First-principles data

crystal & system & theory & remark & log10 of the forward rate constant in s⁻¹ (200 °C) & log10 of the forward rate constant in s⁻¹ (300 °C) & log10 of the forward rate constant in s⁻¹ (400 °C) \\
\hline
CH$_3$OH(ads) → CH$_2$OH(ads) + H(ads) on Ir(211) at a CO precoverage of 9.1 nm⁻² & 1.09 nm² cell & harmonic transition-state theory on RPBE//rev-vdW-DF2 & the reactant is unbound in this method, so this means little & 1.2 & 3.1 & 4.5 \\